Calculated properties

Formula & Symmetry & System & Functional & Remark & Result \\
\hline
HfPtZn & Cmcm & (100) surface, 4.3 Å film & SG4 & doubtful & density of states within about 0.2 eV of the Fermi level 0.704 states/eV per atom \\
Al2Cu4Y & No. 139 & (101) surface, film thickness 4.0 Å & DFT (LDA) & - & density of states within about 0.2 eV of the Fermi level 0.626 states/eV per atom \\
Pd2ScY & No. 123 & (110) surface, film thickness 7.1 Å & MS-PBEl & doubtful & density of states within about 0.2 eV of the Fermi level 0.570 states/eV per atom \\
Cu8Rh & No. 139 & (110) surface, film thickness 5.4 Å & DFT-PBEsol & - & density of states within about 0.2 eV of the Fermi level 0.462 states/eV per atom \\
W6Ta & No. 148 & (10-10) surface, film thickness 10.3 Å & DFT-r2SCAN & - & density of states within about 0.2 eV of the Fermi level 0.632 states/eV per atom \\
Sc5Si2Te2 & No. 64 & (110) surface, film thickness 12.9 Å & DFT-HSE06 & - & density of states within about 0.2 eV of the Fermi level 0.677 states/eV per atom \\
Al3ZnRu2 & No. 123 & - & r2SCAN+SOC & - & density of states within about 0.2 eV of the Fermi level 0.258 states/eV per atom \\
CaCoSi & P4/nmm & - & DFT (LDA) & - & density of states within about 0.2 eV of the Fermi level 0.597 states/eV per atom \\
GaCuAu4 & No. 65 & (010) surface, film thickness 10.9 Å & AM05 & - & density of states within about 0.2 eV of the Fermi level 0.348 states/eV per atom \\
NiPdCo2 & No. 187 & (11-20) surface, film thickness 5.1 Å & HISS & doubtful: the cells may be in different spin or electronic states, so their differences needn't come from the stated change & density of states within about 0.2 eV of the Fermi level 0.164 states/eV per atom; spin polarisation near the Fermi level 54.00 %; largest spin moment on one atom 2.359 μB \\
Bi6AuPd3Sb2 & No. 148 & (0001) surface, film thickness 4.0 Å & DFT-HSE06 & doubtful: the cells may differ in a second way, such as a distortion that only some of them made, so their differences needn't come from the stated change & density of states within about 0.2 eV of the Fermi level 0.367 states/eV per atom \\
Mg2Cu3P & P63/mmc & (10-10) surface, 12.9 Å film & DFT-r2SCAN & - & density of states within about 0.2 eV of the Fermi level 0.231 states/eV per atom \\
Co4NiAl5 & P4/mmm & (110) surface, 8.0 Å film & DFT-r2SCAN & - & density of states within about 0.2 eV of the Fermi level 0.563 states/eV per atom \\
Pt4BaB4 & No. 87 & - & mBEEF & - & density of states within about 0.2 eV of the Fermi level 0.194 states/eV per atom \\
Ni3Ge & I4/mmm & (100) surface, 5.4 Å film & rev-vdW-DF2 & - & density of states within about 0.2 eV of the Fermi level 1.184 states/eV per atom \\
ordered InP0.25As0.75 & No. 166 & (11-20) surface, film thickness 7.9 Å & DFT-r2SCAN & - & density of states within about 0.2 eV of the Fermi level 0.338 states/eV per atom \\